Computed values

We ran PBEsol on rescaled r²SCAN geometries on C migration by the interstitial mechanism in NiSi2 (Fm-3m) (remark: not checked against measurements) and found that its migration barrier for 3D diffusion without ZPE correction is 0.49 eV and its E$_m$ for 3D diffusion (incl. r2SCAN ZPE) is 0.47 eV. We ran PBEsol on rescaled r²SCAN geometries on B migration by the interstitial mechanism in IrO2 (P42/mnm) (remark: not checked against measurements) and found that its migration barrier for 3D diffusion without ZPE correction is 2.77 eV and its E$_m$ for 3D diffusion (incl. r2SCAN ZPE) is 2.74 eV. When C$_{\mathrm{i}}$ diffusion in RuTi (Pm-3m, #221) is calculated with r2SCAN meta-GGA (remark: not checked against measurements), the migration barrier for 3D diffusion without ZPE correction is 1.82 eV and the ZPE-corrected migration barrier for 3D diffusion is 1.78 eV. We ran RPBE on rescaled r²SCAN geometries on Cl migration by the interstitial mechanism in TiC (Fm-3m) (at rest Cl takes a site of C and pushes that atom out) (remark: not checked against measurements; the lowest interstitial has a host atom off its site, which may take a high barrier to reach; the small cell strains the saddle, raising its energy; a lower path may have been missed) and found that its migration barrier for 3D diffusion without ZPE correction is 5.12 eV and its E$_m$ for 3D diffusion (incl. r2SCAN ZPE) is 5.11 eV. We ran PBEsol on rescaled r²SCAN geometries on N$_{\mathrm{i}}$ diffusion in Mo$_3$Si (Pm-3n, #223) (remark: not checked against measurements) and found that its migration barrier for 3D diffusion without ZPE correction is 0.65 eV and its E$_m$ for 3D diffusion (incl. r2SCAN ZPE) is 0.62 eV. When He$_{\mathrm{i}}$ diffusion in ScAl (Pm-3m, #221) is calculated with r²SCAN+rVV10 on rescaled r²SCAN geometries (remark: not checked against measurements), the migration barrier for 3D diffusion without ZPE correction is 0.42 eV and the E$_m$ for 3D diffusion (incl. r2SCAN ZPE) is 0.40 eV. When Br$_{\mathrm{i}}$ diffusion in Al (Fm-3m, #225) is calculated with r²SCAN+rVV10 on rescaled r²SCAN geometries (remark: not checked against measurements; the small cell strains the interstitial, raising its energy; the small cell strains the saddle, raising its energy; the barrier differs much at the rougher settings that chose the path), the migration barrier for 3D diffusion without ZPE correction is 0.37 eV and the E$_m$ for 3D diffusion (incl. r2SCAN ZPE) is 0.35 eV. We ran r²SCAN+rVV10 on rescaled r²SCAN geometries on B$_{\mathrm{i}}$ diffusion in ZrN (Fm-3m, #225) (at rest B takes a site of N and pushes that atom out) (remark: not checked against measurements) and found that its migration barrier for 3D diffusion without ZPE correction is 2.68 eV and its E$_m$ for 3D diffusion (incl. r2SCAN ZPE) is 2.64 eV. We ran r²SCAN+rVV10 on rescaled r²SCAN geometries on He migration by the interstitial mechanism in Ti5Si3 (P63/mcm) (remark: not checked against measurements) and found that its migration barrier for 3D diffusion without ZPE correction is 2.48 eV and its E$_m$ for 3D diffusion (incl. r2SCAN ZPE) is 2.50 eV. We ran PBEsol on rescaled r²SCAN geometries on F migration by the interstitial mechanism in MoSi2 (I4/mmm) (remark: not checked against measurements) and found that its migration barrier for 3D diffusion without ZPE correction is 0.61 eV and its E$_m$ for 3D diffusion (incl. r2SCAN ZPE) is 0.59 eV. We ran RPBE on rescaled r²SCAN geometries on B migration by the interstitial mechanism in ZrC (Fm-3m) (remark: not checked against measurements) and found that its migration barrier for 3D diffusion without ZPE correction is 0.46 eV and its E$_m$ for 3D diffusion (incl. r2SCAN ZPE) is 0.46 eV. We ran RPBE on rescaled r²SCAN geometries on N$_{\mathrm{i}}$ diffusion in Mo$_2$C (Pbcn, #60) (at rest N takes a site of C and pushes that atom out) (remark: not checked against measurements; the lowest interstitial has a host atom off its site, which may take a high barrier to reach; in the undisturbed crystal it would dissolve less, bind to vacancies more strongly and perhaps move faster; reaching this path from the most stable site may cost more) and found that its migration barrier for 3D diffusion without ZPE correction is 2.36 eV and its E$_m$ for 3D diffusion (incl. r2SCAN ZPE) is 2.38 eV. We ran r²SCAN+rVV10 on rescaled r²SCAN geometries on C$_{\mathrm{i}}$ diffusion in V$_2$N (P-31m, #162) (on the way C takes a site of N and pushes that atom out) (remark: not checked against measurements; the lowest interstitial has a host atom off its site, which may take a high barrier to reach; in the undisturbed crystal it would dissolve less, bind to vacancies more strongly and perhaps move faster) and found that its migration barrier for 3D diffusion without ZPE correction is 2.73 eV and its E$_m$ for 3D diffusion (incl. r2SCAN ZPE) is 2.70 eV.